Computed values

Task: estimate the SevenNet-0 (machine-learned potential) result for bronze-phase TiO2 (under uniaxial strain of +2.4% in the [010] direction).
Answer: elastic strain energy 4.274 meV atom⁻¹ and tension-positive uniaxial stress 4.679 GPa